Calculated properties

At the DFT (r2SCAN) level, BeZr4B7 in Cmm2, No. 35 shows a density of 5.87 g/cm³, an energy above competing phases of 3 meV/atom, a cohesive energy of 6.80 eV/atom and a states at Fermi level of 0.15 per eV per atom. According to DFT (r2SCAN), a Mo2TiC2(01-18) slab in R-3m, No. 166 has a surface energy of 2.25 J/m2. According to DFT (r2SCAN), Mg5ZnSn6Sb12 in I-4 has a formation energy of -0.19 eV/atom. At the Boltzmann equation in r2SCAN level, Ga2BeO4 in I-42d, No. 122 (temperature: 300) shows a mean lattice thermal conductivity at 300 K by the Boltzmann equation in r2SCAN of 24.95 W/(m K), a lattice thermal conductivity in r2SCAN at 300 K in the worst direction of 24.2 W/(m K), a ratio of the best direction's lattice thermal conductivity to the worst's at 300 K by the Boltzmann equation in r2SCAN of 1.09, a mean width of the phonons, as a share of their frequency, at 300 K by the Boltzmann equation in r2SCAN of 0.62 % and a share of the lattice thermal conductivity that is tunnelling between modes at 300 K by the Boltzmann equation in r2SCAN of 1.48 %. As measured, SiC (phase not stated) has a thermal conductivity of 490 W/(m K) (substrate). At the Boltzmann equation in r2SCAN level, 27R-carborundum shows a share of the lattice thermal conductivity that is tunnelling between modes at 300 K by the Boltzmann equation in r2SCAN of 0.38 %, a ratio of the best direction's lattice thermal conductivity to the worst's at 300 K by the Boltzmann equation in r2SCAN of 1.32, a lattice thermal conductivity in its worst direction at 300 K by the Boltzmann equation in r2SCAN of 302.85 W/(m K), a mean width of the phonons, as a share of their frequency, at 300 K by the Boltzmann equation in r2SCAN of 0.13 % and a mean lattice thermal conductivity in r2SCAN at 300 K of 366.86 W/(m K). At the DFT (r2SCAN) level, CaAl2C2 in I4/mmm shows a formation energy of -0.14 eV/atom. According to r2SCAN+rVV10, Zn4BaSe5 in P-4m2, No. 115 has a net magnetic moment of 0.00 μB/atom. At the DFT (r2SCAN) level, Bi4Au3Lu3 in I-43d, No. 220 shows a density of 12.93 g/cm³, an energy above competing phases of 87 meV/atom and a cohesive energy of 3.84 eV/atom. Experimentally, HgF2 (Fm-3m) has a formation enthalpy of -100 kcal/mol (298 K). At the DFT (r2SCAN) level, mercury(II) fluoride in P42/mnm, No. 136 shows a formation energy of -1.57 eV/atom. According to Meep, on r2SCAN with the gap of HSE06, SnPbAg6Ge6Si2P12 in Cm, No. 8 (gap: HSE06, wavelength: 365, period: 100, width: 30, height: 120) has a wire-grid extinction ratio at 365 nm of 45.7 dB and a wire-grid transmittance at 365 nm of 65 %. At the DFT-PBEsol level, Ni2CaAs2 in I4/mmm, No. 139 shows a bulk modulus of 99 GPa. According to DFT (r2SCAN), AlZnCu6 in Fm-3m, No. 225 has a shear modulus of 41 GPa and a Young's modulus of 112 GPa.